Relaxed structures from a DFT study of V on B's site at the perfect screw dislocation in BN (F-43m)

They can include metastable forms and reference structures, such as a clean host or a free molecule. Learned potentials proposed many of the starting structures, and made any amorphous part.

The defect in the dipole's cell (B287N288V, net moment 2 μB), relaxed in r2SCAN:
576
Lattice="13.5706 -12.5353 1.2763 13.1723 12.5353 -1.2763 0 0 10.2107" pbc="T T T"
N 7.884 5.996 -0.606
B 9.374 6.502 -0.482
N 9.374 8.053 -0.462
N 10.876 3.887 -0.351
B 18.258 6.561 -0.42
N 15.308 3.93 -0.262
B 12.35 4.42 -0.307
B 16.776 4.471 -0.311
N 12.345 5.982 -0.334
N 16.778 6.031 -0.347
B 13.818 6.519 -0.308
N 13.814 8.082 -0.287
B 10.853 8.575 -0.347
B 15.284 8.621 -0.279
N 10.852 10.128 -0.265
B 15.314 2.366 -0.176
N 15.268 10.188 -0.204
B 12.309 10.673 -0.182
N 13.865 1.822 -0.146
N 12.471 -0.291 0.036
N 16.847 -0.244 0.043
B 9.505 0.196 0.013
B 25.098 0.221 -0.005
B 2.746 0.284 0.015
B 13.908 0.253 -0.008
B 18.262 0.312 -0.022
B 16.911 -1.815 0.203
N 8.152 -0.383 0.248
B 7.049 0.39 0.241
N 2.714 1.851 0.16
B 4.163 2.399 0.245
N 11.046 -2.397 0.255
N 4.163 3.954 0.337
N 9.573 -4.475 0.457
B 19.944 -3.901 0.513
N 19.937 -2.339 0.465
B 8.083 -1.855 0.483
N 7.131 1.867 0.503
B 22.017 2.34 0.483
N 22.005 3.905 0.52
B 5.639 4.477 0.456
B 7.131 6.536 0.603
B 6.572 -3.892 0.771
N 6.57 -2.33 0.816
B 21.45 -1.855 0.782
N 20.477 1.872 0.815
B 8.648 2.333 0.792
N 8.64 3.895 0.763
B 18.999 4.486 0.84
N 10.12 5.972 0.842
N 19.004 6.038 0.813
N 5.084 -4.414 0.87
B 10.127 4.412 0.865
B 11.601 6.498 0.918
B 16.035 6.545 0.949
N 11.599 8.055 0.942
N 21.517 -0.379 1.012
N 13.098 3.905 1.004
N 17.518 3.956 0.958
B 14.566 4.444 1.002
N 14.562 6.008 0.971
N 16.031 8.109 0.967
B 13.069 8.594 0.998
B 3.554 -1.807 1.079
B 20.409 0.393 1.054
N 11.657 1.798 1.084
N 16.059 1.849 1.131
B 13.113 2.339 1.087
B 17.502 2.396 1.056
N 13.059 10.158 1.072
B 14.515 10.702 1.112
N 25.856 -0.294 1.229
N 3.502 -0.234 1.246
B 22.877 0.194 1.248
N 10.288 -0.318 1.346
N 14.662 -0.265 1.311
N 19.06 -0.21 1.321
B 11.714 0.225 1.271
B 0.555 0.253 1.279
B 4.926 0.325 1.327
B 16.098 0.281 1.27
B 14.703 -1.833 1.439
N 11.884 -10.737 1.465
B 13.332 -10.196 1.463
N 13.307 -8.628 1.547
N 13.249 -2.374 1.473
B 10.297 -1.877 1.529
N 4.911 1.881 1.519
B 14.774 -8.089 1.554
N 14.766 -6.527 1.585
B 11.8 -6.032 1.631
B 16.238 -5.991 1.61
N 11.795 -4.473 1.605
N 16.23 -4.429 1.59
B 13.264 -3.937 1.551
B 17.706 -3.899 1.632
N 17.684 -2.329 1.556
B 19.154 -1.797 1.59
N 22.796 1.785 1.599
B 10.324 -8.118 1.687
N 10.319 -6.558 1.708
N 8.835 -2.415 1.705
B 6.368 2.412 1.705
N 19.212 -6.508 1.756
B 8.826 -3.944 1.778
N 6.389 3.947 1.781
N 20.701 -4.445 1.871
B 21.253 4.447 1.882
N 7.884 5.995 1.947
B 7.323 -5.984 1.96
N 7.325 -4.432 1.966
B 22.199 -3.951 2.047
B 7.885 4.44 1.951
N 22.208 -2.419 2.112
N 19.752 3.952 2.07
B 9.375 6.5 2.071
B 18.261 6.559 2.131
N 9.376 8.047 2.091
B 4.335 -3.894 2.204
B 5.787 -1.791 2.249
N 9.426 1.78 2.229
B 19.732 2.414 2.151
N 10.875 3.887 2.202
B 12.35 4.42 2.246
B 16.78 4.472 2.24
N 12.344 5.983 2.219
N 16.779 6.031 2.206
B 13.818 6.52 2.245
B 10.855 8.571 2.203
N 4.318 -2.324 2.28
B 23.674 -1.887 2.284
N 18.269 1.879 2.331
B 10.892 2.317 2.283
N 15.311 3.931 2.292
N 13.813 8.083 2.266
B 15.283 8.621 2.274
N 10.857 10.122 2.28
N 15.267 10.188 2.349
N 13.867 1.823 2.408
B 15.319 2.367 2.378
B 12.313 10.67 2.366
N 1.31 -0.264 2.516
N 23.671 -0.325 2.459
N 5.698 -0.203 2.529
B 25.102 0.219 2.539
B 13.91 0.254 2.546
B 18.289 0.323 2.519
N 12.471 -0.291 2.59
N 16.864 -0.237 2.592
B 9.505 0.196 2.566
B 2.749 0.284 2.567
N 14.088 -10.712 2.695
B 15.539 -10.168 2.734
B 12.499 -1.857 2.727
N 2.719 1.852 2.71
B 11.103 -10.216 2.81
N 15.522 -8.603 2.82
N 14.012 -4.451 2.838
B 15.481 -3.914 2.833
N 11.046 -2.399 2.808
N 15.461 -2.348 2.758
B 16.92 -1.809 2.755
N 8.152 -0.383 2.801
B 7.049 0.39 2.795
B 4.166 2.4 2.797
N 11.082 -8.647 2.898
B 12.557 -8.113 2.855
B 16.989 -8.064 2.877
N 12.547 -6.55 2.884
N 16.985 -6.506 2.908
B 14.02 -6.013 2.861
B 11.05 -3.955 2.893
N 4.164 3.954 2.889
B 9.572 -6.03 3.033
B 18.464 -5.98 2.985
N 9.573 -4.482 3.009
N 18.459 -4.42 2.966
N 19.943 -2.337 3.017
B 8.083 -1.856 3.037
B 22.034 2.332 2.992
B 5.64 4.478 3.008
B 19.946 -3.901 3.064
N 7.131 1.867 3.056
N 22.016 3.896 3.06
N 8.079 -6.533 3.164
B 7.131 6.535 3.155
B 6.573 -3.894 3.323
B 21.457 -1.862 3.333
B 8.648 2.333 3.345
N 8.639 3.895 3.316
N 5.085 -4.415 3.424
N 6.57 -2.331 3.37
N 20.504 1.866 3.354
B 10.127 4.412 3.418
B 19.009 4.477 3.39
N 10.12 5.972 3.396
N 19.01 6.03 3.362
N 17.529 3.954 3.507
N 14.561 6.008 3.523
B 11.6 6.499 3.472
B 16.035 6.546 3.5
N 11.598 8.057 3.496
N 16.03 8.109 3.52
B 3.553 -1.807 3.633
N 21.531 -0.388 3.557
B 20.426 0.387 3.599
N 11.656 1.798 3.636
B 13.112 2.339 3.639
B 17.531 2.398 3.599
N 13.097 3.906 3.556
B 14.566 4.445 3.553
B 13.068 8.595 3.552
N 13.057 10.158 3.626
N 16.076 1.851 3.678
B 14.513 10.703 3.666
N 25.866 -0.297 3.772
N 3.502 -0.234 3.799
B 11.713 0.225 3.823
B 22.895 0.177 3.77
B 0.562 0.252 3.827
B 16.11 0.284 3.82
N 10.288 -0.319 3.899
N 14.668 -0.263 3.862
N 19.074 -0.207 3.872
B 4.925 0.325 3.88
N 11.879 -10.739 4
B 13.337 -10.196 4.007
N 13.251 -2.373 4.026
B 14.706 -1.831 3.991
N 13.31 -8.629 4.097
B 14.777 -8.089 4.106
N 14.767 -6.526 4.137
N 16.232 -4.427 4.142
B 13.265 -3.937 4.103
N 17.689 -2.327 4.108
B 10.297 -1.878 4.081
B 19.161 -1.796 4.142
N 22.827 1.772 4.077
N 4.91 1.881 4.073
B 10.333 -8.121 4.233
B 11.801 -6.033 4.183
B 16.239 -5.99 4.163
N 11.796 -4.474 4.157
B 17.708 -3.897 4.184
N 10.322 -6.562 4.259
N 19.213 -6.507 4.309
B 8.827 -3.949 4.329
N 8.835 -2.417 4.257
B 6.368 2.412 4.258
N 6.389 3.947 4.333
N 20.702 -4.446 4.423
B 21.264 4.438 4.436
B 7.328 -5.998 4.508
N 7.328 -4.441 4.514
B 7.884 4.441 4.504
N 7.884 5.995 4.5
B 22.201 -3.955 4.6
N 19.764 3.946 4.626
B 9.374 6.501 4.626
N 9.375 8.049 4.646
N 22.213 -2.428 4.663
B 19.753 2.415 4.715
B 18.26 6.557 4.681
B 4.335 -3.895 4.755
N 4.317 -2.324 4.832
B 23.685 -1.901 4.825
B 5.787 -1.791 4.8
N 9.426 1.78 4.782
B 10.892 2.317 4.836
N 10.875 3.888 4.754
N 15.311 3.932 4.841
B 12.35 4.421 4.798
B 16.78 4.472 4.789
N 12.344 5.983 4.772
N 16.779 6.03 4.756
B 13.818 6.52 4.797
N 13.813 8.083 4.82
B 10.853 8.574 4.76
B 15.282 8.622 4.827
N 10.853 10.127 4.84
N 18.285 1.878 4.885
B 15.319 2.366 4.923
N 15.266 10.188 4.902
B 12.308 10.673 4.924
N 23.696 -0.36 4.979
N 13.866 1.823 4.956
N 1.307 -0.264 5.07
N 12.471 -0.291 5.141
N 5.698 -0.203 5.082
N 16.871 -0.235 5.144
B 9.505 0.195 5.118
B 25.122 0.209 5.077
B 2.747 0.284 5.121
B 13.91 0.254 5.095
B 18.301 0.324 5.07
N 14.1 -10.713 5.238
B 11.133 -10.221 5.333
B 15.544 -10.168 5.282
N 15.463 -2.347 5.31
B 12.5 -1.857 5.278
B 16.923 -1.808 5.307
B 7.048 0.39 5.347
N 2.716 1.852 5.264
N 11.092 -8.65 5.443
N 15.524 -8.603 5.371
B 12.563 -8.113 5.406
B 16.989 -8.063 5.429
N 12.549 -6.55 5.436
B 14.021 -6.013 5.413
N 14.013 -4.45 5.39
B 11.05 -3.956 5.445
B 15.482 -3.913 5.385
N 11.046 -2.4 5.36
N 8.151 -0.384 5.353
B 4.163 2.399 5.351
N 4.163 3.954 5.442
N 16.986 -6.505 5.461
B 18.464 -5.98 5.537
N 18.46 -4.419 5.519
B 22.128 2.304 5.456
B 9.575 -6.033 5.584
N 9.574 -4.484 5.561
B 19.947 -3.901 5.616
N 19.945 -2.337 5.57
B 8.083 -1.856 5.588
N 7.13 1.867 5.61
N 22.043 3.877 5.605
B 5.639 4.477 5.561
N 8.084 -6.54 5.714
B 7.13 6.536 5.708
B 6.572 -3.894 5.872
N 6.57 -2.332 5.92
B 21.461 -1.867 5.881
N 20.531 1.855 5.94
B 8.648 2.333 5.898
N 8.639 3.895 5.869
B 19.001 4.479 5.945
N 10.12 5.972 5.95
N 19.006 6.031 5.911
N 5.085 -4.417 5.974
B 10.127 4.413 5.971
B 11.6 6.499 6.025
N 11.598 8.057 6.05
N 21.548 -0.397 6.09
B 17.506 2.398 6.142
N 13.098 3.906 6.108
N 17.521 3.954 6.055
B 14.566 4.445 6.104
N 14.562 6.008 6.075
B 16.035 6.545 6.052
N 16.031 8.108 6.072
B 13.067 8.596 6.105
B 3.552 -1.807 6.185
B 20.443 0.375 6.164
N 11.656 1.798 6.188
N 16.06 1.85 6.22
B 13.112 2.339 6.189
N 13.056 10.159 6.181
B 14.512 10.703 6.219
N 25.857 -0.296 6.331
B 22.949 0.133 6.26
N 14.664 -0.264 6.412
N 3.5 -0.234 6.353
N 19.08 -0.209 6.435
B 11.714 0.225 6.375
B 0.554 0.252 6.385
B 4.924 0.325 6.433
B 16.102 0.282 6.367
N 22.999 1.646 6.409
N 11.927 -10.743 6.52
B 13.356 -10.198 6.546
B 14.704 -1.832 6.542
N 10.288 -0.318 6.451
N 13.314 -8.629 6.648
N 13.25 -2.374 6.577
B 10.297 -1.878 6.633
N 4.909 1.881 6.626
B 14.777 -8.088 6.659
N 14.768 -6.526 6.689
B 11.802 -6.034 6.736
B 16.239 -5.99 6.715
N 11.796 -4.474 6.71
N 16.232 -4.427 6.694
B 13.265 -3.937 6.656
B 17.708 -3.898 6.737
N 17.689 -2.328 6.661
B 19.162 -1.798 6.697
B 10.341 -8.124 6.785
N 10.324 -6.562 6.811
N 8.835 -2.416 6.808
B 6.367 2.412 6.811
N 19.212 -6.507 6.862
B 8.827 -3.946 6.879
N 6.389 3.947 6.886
N 20.701 -4.444 6.977
B 21.24 4.485 7.015
B 7.323 -5.986 7.054
N 7.326 -4.435 7.062
B 7.884 4.441 7.057
N 7.883 5.996 7.053
B 22.199 -3.951 7.156
N 22.206 -2.418 7.221
N 19.737 3.953 7.189
B 9.374 6.502 7.178
B 18.259 6.559 7.235
N 9.374 8.052 7.199
B 4.335 -3.895 7.307
N 9.426 1.78 7.334
B 19.651 2.418 7.309
N 10.876 3.887 7.307
B 16.777 4.471 7.343
N 12.345 5.983 7.324
N 16.779 6.03 7.309
B 10.853 8.576 7.313
N 4.317 -2.325 7.384
B 23.674 -1.886 7.397
B 5.787 -1.792 7.352
N 18.218 1.876 7.418
B 10.892 2.317 7.388
N 15.309 3.93 7.393
B 12.35 4.42 7.351
B 13.818 6.52 7.35
N 13.813 8.083 7.372
B 15.283 8.621 7.379
N 10.851 10.129 7.396
N 13.865 1.822 7.509
B 15.315 2.366 7.476
N 15.266 10.188 7.454
B 12.307 10.675 7.478
N 1.304 -0.264 7.625
N 23.671 -0.334 7.565
N 5.698 -0.203 7.634
B 13.909 0.254 7.647
B 18.271 0.313 7.618
N 12.471 -0.29 7.693
N 16.855 -0.242 7.693
B 9.505 0.196 7.67
B 25.097 0.216 7.651
B 2.745 0.284 7.674
N 14.088 -10.714 7.798
B 11.18 -10.246 7.847
B 15.537 -10.168 7.84
B 12.5 -1.856 7.83
N 2.713 1.851 7.819
N 15.521 -8.604 7.926
N 14.011 -4.452 7.943
B 15.479 -3.916 7.938
N 11.046 -2.398 7.912
N 15.459 -2.35 7.862
B 16.915 -1.815 7.858
N 8.151 -0.383 7.906
B 7.048 0.39 7.9
V 21.941 2.19 7.85
B 4.162 2.399 7.904
N 11.084 -8.66 7.997
B 12.557 -8.117 7.962
B 16.988 -8.065 7.982
N 12.548 -6.551 7.989
N 16.984 -6.507 8.014
B 14.02 -6.015 7.966
B 11.051 -3.952 7.997
N 4.162 3.954 7.995
B 9.575 -6.023 8.134
B 18.464 -5.98 8.09
N 9.574 -4.478 8.112
N 18.458 -4.421 8.072
N 19.938 -2.333 8.123
B 8.083 -1.856 8.14
B 5.639 4.477 8.114
B 19.946 -3.9 8.17
N 7.13 1.867 8.162
N 21.996 4.062 8.211
N 8.071 -6.511 8.254
B 7.13 6.536 8.26
B 6.572 -3.893 8.425
B 21.448 -1.844 8.429
N 8.64 3.895 8.422
N 5.085 -4.416 8.526
N 6.571 -2.332 8.473
B 8.648 2.333 8.45
B 10.127 4.412 8.524
B 18.992 4.487 8.509
N 10.12 5.972 8.501
N 19.003 6.037 8.468
N 20.242 1.822 8.579
N 17.515 3.954 8.614
N 14.562 6.007 8.628
B 11.6 6.499 8.577
B 16.035 6.545 8.606
N 11.598 8.057 8.602
N 16.031 8.108 8.625
B 3.553 -1.807 8.737
N 21.499 -0.341 8.656
N 11.657 1.798 8.741
B 13.112 2.339 8.743
B 17.495 2.396 8.71
N 13.098 3.905 8.661
B 14.565 4.444 8.658
B 13.068 8.595 8.657
N 13.057 10.159 8.733
B 20.336 0.367 8.765
N 16.057 1.848 8.781
B 14.513 10.703 8.771
N 25.853 -0.295 8.89
N 3.5 -0.234 8.905
B 11.714 0.225 8.928
B 22.882 0.196 8.929
B 0.551 0.253 8.939
B 16.098 0.28 8.924
N 10.288 -0.318 9.004
N 14.662 -0.265 8.966
N 19.021 -0.252 9
B 4.924 0.325 8.985
N 11.875 -10.747 9.105
B 13.328 -10.199 9.119
N 13.25 -2.373 9.13
B 14.702 -1.833 9.096
N 13.305 -8.631 9.205
B 14.772 -8.091 9.213
N 14.765 -6.529 9.242
N 16.227 -4.432 9.247
B 13.265 -3.935 9.208
N 17.675 -2.342 9.215
B 10.297 -1.877 9.186
N 4.909 1.88 9.178
B 11.805 -6.024 9.288
B 16.237 -5.993 9.268
N 11.799 -4.468 9.262
B 17.701 -3.904 9.29
B 19.138 -1.812 9.252
B 10.321 -8.091 9.36
N 10.333 -6.538 9.364
N 19.212 -6.507 9.415
B 8.827 -3.944 9.434
N 8.835 -2.415 9.361
N 22.848 1.758 9.362
B 6.367 2.412 9.363
N 6.389 3.947 9.439
N 20.7 -4.442 9.529
B 7.32 -5.983 9.62
N 7.325 -4.433 9.62
B 7.884 4.441 9.609
B 21.247 4.474 9.552
B 22.196 -3.945 9.704
N 19.734 3.961 9.74
N 22.201 -2.406 9.768
B 19.663 2.414 9.844
B 4.335 -3.895 9.861
N 4.318 -2.324 9.937
B 23.674 -1.886 9.949
B 5.787 -1.791 9.905
N 9.427 1.78 9.887
B 10.892 2.317 9.941
N 18.222 1.875 10.011
N 23.67 -0.337 10.131
N 1.305 -0.264 10.177
N 5.698 -0.203 10.186
N 14.082 -10.713 10.354
B 15.534 -10.168 10.393
N 15.456 -2.352 10.416
B 12.499 -1.856 10.384
B 11.101 -10.209 10.492
N 15.52 -8.604 10.478
B 12.555 -8.112 10.516
B 16.987 -8.065 10.535
N 12.548 -6.548 10.543
B 14.019 -6.014 10.519
N 14.011 -4.452 10.496
B 15.478 -3.916 10.491
N 11.079 -8.64 10.562
N 16.984 -6.507 10.567
B 18.463 -5.981 10.643
N 18.457 -4.422 10.625
B 11.051 -3.952 10.551
B 9.57 -6.019 10.694
N 8.068 -6.508 10.838
